## Cd2SSe (P4/mmm), +1% biaxial strain in the (001) plane
PBEsol results
E_strain: 1.576 meV atom⁻¹
half-trace of the in-plane stress tensor (compression negative): 1.361 GPa

## AlN (aluminium nitride), 2D sheet, uniaxial ε = +1.6% along the shortest lattice translation
PET-OMAD-S (machine-learned potential) results
E_strain: 3.347 meV atom⁻¹
uniaxial membrane stress (negative in compression): 1.616 N/m